Calculated properties

formula; symmetry; method; result
Sm3Co2Ge3; Cmcm; r²SCAN; "average partial charge on samarium by Bader partitioning 1.43 e; average partial charge on cobalt by Bader partitioning -0.45 e; average partial charge on germanium by Bader partitioning -1.12 e"
ZrSnTe; I4/mmm; r²SCAN; "average partial charge on zirconium by Bader partitioning 1.55 e; average partial charge on tin by Bader partitioning -0.56 e; average partial charge on tellurium by Bader partitioning -0.99 e"
Ca4FeAl5Si6O24(OH)2; Pm; r2SCAN+U; "average partial charge on calcium by Bader partitioning 1.66 e; average partial charge on iron by Bader partitioning 1.98 e; average partial charge on aluminum by Bader partitioning 2.60 e; average partial charge on hydrogen by Bader partitioning 0.62 e; average partial charge on silicon by Bader partitioning 3.32 e; average partial charge on oxygen by Bader partitioning -1.65 e"
Rh4AuGa3; P4/mmm; r²SCAN; "average partial charge on rhodium by Bader partitioning -0.43 e; average partial charge on gold by Bader partitioning -0.34 e; average partial charge on gallium by Bader partitioning 0.69 e"
K2SrCeSe4; P2/m; r2SCAN+rVV10; "average partial charge on potassium by Bader partitioning 0.80 e; average partial charge on strontium by Bader partitioning 1.49 e; average partial charge on cerium by Bader partitioning 1.88 e; average partial charge on selenium by Bader partitioning -1.24 e"
AuInSnSe3; Cmcm; r2SCAN+rVV10; "average partial charge on gold by Bader partitioning -0.13 e; average partial charge on indium by Bader partitioning 1.24 e; average partial charge on tin by Bader partitioning 1.01 e; average partial charge on selenium by Bader partitioning -0.71 e"
SrGe3Se4; Pm; r2SCAN+rVV10; "average partial charge on strontium by Bader partitioning 1.48 e; average partial charge on germanium by Bader partitioning 0.64 e; average partial charge on selenium by Bader partitioning -0.85 e"
Pd2Ga; Pnma; r²SCAN; "average partial charge on palladium by Bader partitioning -0.33 e; average partial charge on gallium by Bader partitioning 0.66 e"